DFT results

crystal & space group & functional & net magnetic moment [μB per atom] \\
\hline
sodium barium lanthanum oxide (Na$_3$BaLaO$_4$) & Cm & DFT (r2SCAN) & 0.00 \\